First-principles data

formula & system & theory & remark & result \\
\hline
amorphous HfO2 (6.7 OH per nm²) after chemisorption of Ru(C6H6)(chd) as O-Ru(C6H6)(chd·H)* at O-H* sites, with no ligand released & reaction Ru(C6H6)(chd·H)* + H2 → RuH(C6H6)(chd·H)* + H* (with that H on an atom that held the fragment), in-plane cell area 1.19 nm², pressure of the gas 10 Pa & transition-state theory on HSE06-D3(BJ)//r2SCAN+rVV10 & not checked against measurements; a barrierless path may exist; a lower path may exist; one patch of a glass that a learned potential made; with estimated vibrations & log10 of the rate constant from the adsorbed state in s⁻¹ at 250 °C -5.8 \\
clean W(110) & reaction WCl5 → WCl4* + Cl* at a full inhibitor layer of butanethiol (bound by BuSH → C4H9S* + ½ H2; 6.1 per nm²), in-plane cell area 1.48 nm², pressure of the gas 10 Pa & transition-state theory on optB88-vdW//r2SCAN+rVV10 & not checked against measurements; from a constrained structure, not a true saddle; the adsorbed precursor is ionized, so this holds only at about one per cell; the inhibitors move aside, over an unknown barrier; the top may be a constrained point on the way into the layer; with estimated vibrations & log10 of the rate constant from the adsorbed state in s⁻¹ at 400 °C -14.2 \\